Q: What does HSE06 hybrid DFT give for Sr on La's site next to interstitial H in hexagonal La2O3 in P-3m1 (charge -1, spin 1/2, about Cs symmetry, nucleus: H with 6 O at 2.46 to 2.53 Å, 5 La at 2.70 to 2.79 Å and 1 Sr at 2.71 Å, part of the defect and with the most spin) (remark: this charge is never the stable one)?
A: The weakest principal component of the ¹H hyperfine interaction is 1155 MHz, the middle principal ¹H HFC value by magnitude is 1155 MHz and the ¹H principal hyperfine coupling constant (largest in magnitude) is 1162 MHz.

Task: estimate the HSE06 hybrid DFT result for Sc on Hf's site next to interstitial H in monoclinic HfO2 in P21/c (charge -1, spin 1/2, about C1 symmetry, nucleus: H with 1 O at 0.99 Å, 1 Hf at 2.35 Å and 1 Sc at 2.38 Å, part of the defect, 2.35 Å from the atom with the most spin) (remark: this charge is never the stable one).
Answer: weakest principal component of the ¹H hyperfine interaction 11.4 MHz, middle principal ¹H HFC value by magnitude -18.8 MHz and ¹H principal hyperfine coupling constant (largest in magnitude) -28.6 MHz